DFT results

With HSE06+D3(BJ), we obtain for Cu4HfZrSe6 (space group Pm) (uniaxial ε_[010] = +1.6%, ε_⊥ = 0) a calculated band gap of 1.23 eV.

Calculations on BeZn2Te2Se (space group Cm) with PBEsol+U yield a calculated band gap of 1.57 eV.

With r²SCAN, we obtain for Sc4CoCu3 (space group P4/mmm) ((001) in-plane biaxial strain of -1.2%) a calculated band gap of 0.00 eV.

With r²SCAN0, we obtain for CaIn2SiO6 (space group Cc) (-2.4% biaxial strain in the (001) plane) a calculated band gap of 4.99 eV.

Calculations on HfPdNi2Si4 (space group Pm) (uniaxial [001] strain of +2.4%) with HSE yield a calculated band gap of 0.00 eV.

Calculations on Zn4TeSSe2 (space group Cm) with HSE yield a calculated band gap of 1.92 eV.

Calculations on Fe3Pd (space group Pmmn) with HSEsol yield a calculated band gap of 0.00 eV.

With LDA, we obtain for TaRuCo2 (space group P4/mmm) (uniaxial [100] strain of +2.4%) a calculated band gap of 0.00 eV.